First-principles data

Crystal, System, Functional, Remark, Oxygen-17 quadrupolar coupling C_Q [MHz]
non-crystalline InGaZnO₄, "O atom (bonded to 2 Ga and 2 Zn; to 2 Ga and 1 Zn without the defect; 3.35 Å from the defect) at interstitial H (charge -1; as a hydroxyl; nearest metals Ga at 2.4 Å, Ga at 2.4 Å, Zn at 2.6 Å, Zn at 3.1 Å and Zn at 3.1 Å)", LAK on r2SCAN geometries, "such values missed their lab check; a learned potential made the glass; metals trap two of the electrons, and in HSE06 such forms are almost never as stable as charge +1; includes a lasting rearrangement of the glass", -3.29